Crystal; Symmetry; Theory; Remark; Result
Hf3STe5; R3; r2SCAN+D3(BJ); -; near-Fermi-level density of states (DOS, window half-width ≈ 0.4 eV) 0.160 states/eV per atom
trigonal WNb₂Zr₃N₆; #156; r2SCAN+SOC; -; near-Fermi-level density of states (DOS, window half-width ≈ 0.4 eV) 0.339 states/eV per atom
orthorhombic InAl₃N₂PAs; #25; r2SCAN+rVV10; -; near-Fermi-level density of states (DOS, window half-width ≈ 0.4 eV) 0.112 states/eV per atom
L12 NiPt₃; #221; N12; -; "near-Fermi-level density of states (DOS, window half-width ≈ 0.4 eV) 1.547 states/eV per atom; spin polarization ratio near the Fermi energy -21.63 %; maximum atom-resolved spin moment 0.503 μ_B"
trigonal NbTa₂Ti₃C₆; #164; PBEsol; -; "near-Fermi-level density of states (DOS, window half-width ≈ 0.4 eV) 0.297 states/eV per atom; Hill shear modulus 214.8 GPa; VRH-averaged elastic modulus E 520.0 GPa; elastic stiffness constant C11 580.7 GPa; elastic stiffness constant C12 152.0 GPa; elastic stiffness constant C13 171.0 GPa"
Mo3CP2; R32; PBEsol; -; "near-Fermi-level density of states (DOS, window half-width ≈ 0.4 eV) 0.431 states/eV per atom; Hill shear modulus 143.6 GPa; VRH-averaged elastic modulus E 365.5 GPa; highest Γ-point phonon frequency of the simulation cell 475.9 1/cm; MoP–MoC mixing energy (P6̄m2 endmembers as reference) 180.9 meV per atom; VRH Poisson's ratio 0.272"
cubic ordered PtAl₀.₂₅Ga₀.₇₅; #229; LDA; -; near-Fermi-level density of states (DOS, window half-width ≈ 0.4 eV) 0.422 states/eV per atom
monoclinic TaCa₂O₃; #12; HSEsol; doubtful: a missing or small moment may come from starting with too little spin, or none; near-Fermi-level density of states (DOS, window half-width ≈ 0.4 eV) 0.170 states/eV per atom
tetragonal In₃Fe₂Mn; #123; r²SCAN; -; "near-Fermi-level density of states (DOS, window half-width ≈ 0.4 eV) 0.520 states/eV per atom; spin polarization ratio near the Fermi energy -36.32 %; highest Γ-point phonon frequency of the simulation cell 206.5 1/cm; maximum atom-resolved spin moment 3.787 μ_B"
B2 YAu; Pm-3m; LDA; -; near-Fermi-level density of states (DOS, window half-width ≈ 0.4 eV) 0.674 states/eV per atom
tetragonal ZnCs₂F₅; #123; r²SCAN; -; near-Fermi-level density of states (DOS, window half-width ≈ 0.4 eV) 0.508 states/eV per atom
cubic Re₄TiSc; #216; r²SCAN; -; "near-Fermi-level density of states (DOS, window half-width ≈ 0.4 eV) 0.856 states/eV per atom; highest Γ-point phonon frequency of the simulation cell 271.4 1/cm"